Compound & Space group & System & measured & Method & Remark & E_vac − E_CBM [eV] \\
\hline
(001)-oriented scheelite-type CaMoO4 surface & No. 88 & 11.3 Å thick layer & - & WC & - & 4.0 \\
SnGeS2Se2 & P21/m & sheet, 1 layer & - & rVV10 & doubtful & 6.0 \\
CdTe & Pbca & (100) surface, 7.8 Å film & CdTe (cubic, F-43m): electron affinity = 4.28 eV & hybrid DFT (HSE06) & - & 4.1 \\
Au2BrI & P42cm & sheet, 2 layers & - & HISS & doubtful & 2.6 \\
(010)-oriented orthorhombic ordered Cd0.2Zn0.8S surface & No. 44 & 9.6 Å thick layer & - & r2SCAN+D4 & - & 3.6 \\
(100)-oriented orthorhombic RhGeTe surface & No. 61 & 9.5 Å thick layer & - & DFT (PBEsol) & - & 4.7 \\
BeZnSe2 & Pmc21 & (010) surface, 6.6 Å film & - & DFT (r2SCAN) & - & 2.9 \\
(100)-oriented triclinic SrCl4 surface & No. 2 & 15.3 Å thick layer & - & PBEsol+D3(BJ) & - & 4.8 \\
(001)-oriented monoclinic KInGe2O6 surface & No. 15 & 8.2 Å thick layer & - & DFT (r2SCAN) & - & 4.6 \\
(010)-oriented monoclinic ScInZnSe3 surface & No. 11 & 3.9 Å thick layer & - & hybrid DFT (HSE06) & - & 3.3 \\
(010)-oriented monoclinic Al3B2P4As surface & No. 8 & 5.3 Å thick layer & - & HISS+SOC & - & 5.1 \\
(010)-oriented monoclinic Ti2HgBr4 surface & No. 12 & 6.9 Å thick layer & - & MS0 & - & 3.8 \\